First-principles data

## hexagonal La2O3 (P-3m1), N on O's site next to a vacancy of La, charge -3, spin 1/2, on the O site with 6 La at a mean 2.73 Å, about C1 symmetry
HSE06 hybrid DFT results
net unpaired spin on all lanthanum atoms combined: 0.05 electrons
net unpaired spin on all nitrogen atoms combined: 0.90 electrons
net unpaired spin on all oxygen atoms combined: 0.05 electrons